Calculated properties

monoclinic ScBi3Se4Te2 [Cm, #8]
functional: HSE06+D3(BJ)
calculated smallest direct gap: 1.097 eV

monoclinic C6Cl4BrNO [P21, #4]
functional: DSH
calculated band gap: 4.4 eV

orthorhombic CaYCu2Ga [Imm2, #44], same cell size and shape as CaYIr2Ga
functional: r²SCAN
bulk modulus: 59 GPa

tetragonal Ba5Se4Te [I4/m, #87]
functional: HSE
calculated band gap: 2.7 eV